* Tl2LaSr (P4/mmm): r2SCAN ΔH_f -0.52 eV/atom
* Ta9S (P4/mmm): r2SCAN+D4 ΔH_f -0.06 eV/atom
* Sn2Pd4Rb2Cs (Fmm2): r2SCAN+rVV10 ΔH_f -0.32 eV/atom
* ThLa2Ba2Sb3S2 (I4/mmm): r2SCAN+rVV10 ΔH_f -1.79 eV/atom